The complex formed by an interstitial H atom and Zn on the Al site in w-AlN (charge 0, atom: N with 1 H at 1.02 Å and 3 Al at 1.89 Å, 1.0 Å from the defect) was studied in HSE06 ΔSCF on r²SCAN geometries (remark: such values missed their lab check), where its N 1s core-level shift relative to the perfect crystal equals 1.10 eV. Within r²SCAN ΔSCF, the complex formed by an interstitial H atom and P on the Si site in N2 O1 Si2 (space group Cmc2_1, no. 36) (charge -2, atom: N with 1 H at 1.08 Å and 2 Si at 1.68 to 1.69 Å, 1.1 Å from the defect) (remark: such values missed their lab check) is found to have a N 1s core-level shift relative to the perfect crystal of -1.89 eV, a N 1s BE shift due to initial-state effects, relative to the perfect lattice of -1.94 eV and a screening contribution to the N 1s binding-energy shift with respect to the pristine crystal of 0.05 eV. Within r²SCAN ΔSCF on r²SCAN+rVV10 geometries, an N atom (bonded to 2 H and C, and to Cu of the surface) of intact adsorbed MeNH2 on bare Cu(111) (coverage 1.14 per nm²) (remark: not checked against measurements) is found to have a core-level N 1s binding-energy shift (relative to N bonded to 2 H and C in gaseous MeNH2, after adding the adsorbate-free surface's work function) of -0.37 eV, an initial-state part of the N 1s shift (relative to N bonded to 2 H and C in gaseous MeNH2, after adding the adsorbate-free surface's work function) of 2.76 eV and a final-state (screening) part of the N 1s shift (relative to N bonded to 2 H and C in gaseous MeNH2, after adding the adsorbate-free surface's work function) of -3.13 eV. An N atom (bonded to 2 C and Zr; one of 2 alike) of intact adsorbed ZrCp(NMe2)3 on amorphous Si3N4 surface with 4.3 NH2 and 4.3 NH groups per nm² (adsorbate coverage of 0.86 per nm²) was studied in r²SCAN ΔSCF on r²SCAN+rVV10 geometries (remark: not checked against measurements; one small patch, and a learned potential made the glass; the surface is metastable, as it has a lower form; partly dissociated, with a bond stretched by over 18%; a bond of the surface opens), where its N 1s core-level shift (CLS) referenced to N with 2 C and one Zr as bonded neighbors in an isolated ZrCp(NMe2)3 molecule equals -0.53 eV, its initial-state part of the N 1s shift (relative to N bonded to 2 C and Zr in gaseous ZrCp(NMe2)3) equals 0.40 eV and its final-state (screening) part of the N 1s shift (relative to N bonded to 2 C and Zr in gaseous ZrCp(NMe2)3) equals -0.93 eV. An N atom (bonded to H and 2 Si) of intact adsorbed SiMe3(NHSiMe3) on (2×2)-O/Ru(0001) (0.25 ML, hcp hollow) (adsorbate coverage of 0.99 per nm²) was studied in PBEsol ΔSCF on r²SCAN+rVV10 geometries (remark: not checked against measurements), where its core-level N 1s binding-energy shift (relative to N bonded to H and 2 Si in gaseous SiMe3(NHSiMe3), after adding the adsorbate-free surface's work function) equals -0.35 eV. An N atom (in C4H10N; bonded to 2 C, and to Si and Ti of the surface) of reacted Ta(NtBu)(NEt2)3 (split into C12H29N3Ta (on Si and Ti) and C4H10N (on Si and Ti)) on bare C54-TiSi2(001) (coverage 0.64 per nm²) was studied in RPBE ΔSCF on r²SCAN+rVV10 geometries (remark: not checked against measurements; the thin slab distorts; the surface is metastable, as it has a lower form; other products may be lower), where its core-level N 1s binding-energy shift (relative to N bonded to 2 C and Ta in gaseous Ta(NtBu)(NEt2)3, after adding the adsorbate-free surface's work function) equals -0.55 eV. Within r²SCAN ΔSCF on HSE06 geometries, an N atom (bonded to 1 H at 1.02 Å and 3 Ga at 1.90 to 1.94 Å; 1.0 Å into the GaN from the interface) in a stack of Si3N4/GaN(1-100) stack (remark: atoms' shifts narrowly missed their lab check; one small model of the interface) is found to have an EB − ⟨EB⟩ for N 1s (average taken inside the GaN) of 0.58 eV. An N atom (in C3H8N; bonded to 2 C, and to Si of the surface; accepting an H bond from O) of reacted Hf(NEtMe)4 (split into C6H16HfN2 (on O and Si) and 2 × C3H8N (on Si)) on amorphous SiO2 after drying, with 1.4 free OH/nm² and exposed, strained Si centers (adsorbate coverage of 0.69 per nm²) was studied in HSE06 ΔSCF on r²SCAN+rVV10 geometries (remark: not checked against measurements; one small patch, and a learned potential made the glass; the surface is metastable, as it has a lower form; other products may be lower), where its N 1s core-level shift relative to N bonded to 2 C and one Hf in gas-phase Hf(NEtMe)4 equals 1.34 eV. An N atom (bonded to 2 C and Hf, and to Ga of the surface) of intact adsorbed HfCp(NMe2)3 on clean amorphous InGaZnO4 surface (adsorbate coverage of 0.86 per nm²) was studied in HSE06 ΔSCF on r²SCAN+rVV10 geometries (remark: not checked against measurements; one small patch, and a learned potential made the glass), where its XPS N 1s chemical shift referenced to N bonded to 2 C and one Hf in gaseous tris(dimethylamido)cyclopentadienylhafnium equals 1.31 eV. An N atom (bonded to C and N, and to Mo of the surface) of intact adsorbed 1,2,4-triazole on p(2×1)-O/Mo(110) (0.5 ML, threefold hollow) (adsorbate coverage of 0.89 per nm²) was studied in PBEsol ΔSCF on r²SCAN+rVV10 geometries (remark: not checked against measurements), where its core-level N 1s binding-energy shift (relative to N bonded to C and N in gaseous triazole, after adding the adsorbate-free surface's work function) equals -0.40 eV. Within HSE06 ΔSCF on r²SCAN geometries, Sn on Si's site next to interstitial N in diamond cubic Si (space group Fd-3m) (charge -1, atom: N with 3 Si at 1.74 to 1.76 Å, part of the defect) (remark: such values missed their lab check; one k-point can split like atoms by about 0.3 eV) is found to have a N 1s core-level binding energy shift relative to substitutional N on the Si site in charge state -1 of -0.42 eV. The complex formed by the vacancy and substitutional N in C (space group Fd-3m, no. 227) (charge +1, atom: N with 3 C at 1.48 Å, part of the defect) was studied in PBEsol ΔSCF on r²SCAN geometries (remark: such values missed their lab check), where its N 1s core-level binding energy shift relative to substitutional N on the C site in charge state +1 equals -3.19 eV.